Calculated properties

[optB86b-vdW] palladium selenite in #12, two-dimensional (2D) nanosheet, 2-layer: E_vac − E_VBM = 5.1 eV
[vdW-DF-C09] IrIn3 in Pnma, (110) surface, 11.1 Å film: density of states within about 0.2 eV of the Fermi energy = 0.425 states/eV per atom
[PET-OMat-S (machine-learned potential)] Ti5MoZn4 in #123, point defect Zn_Ti^0 (site 2 of 3), 40-atom supercell, referenced to the pure elements: energy of formation = 0.3 eV
[HSE06] CdZn2O3 in #9, point defect H_i^0, 36 atoms per supercell: theoretical largest energy gap near the Fermi level = 1.499 eV, theoretical gap between the highest occupied and lowest unoccupied levels = 0.000 eV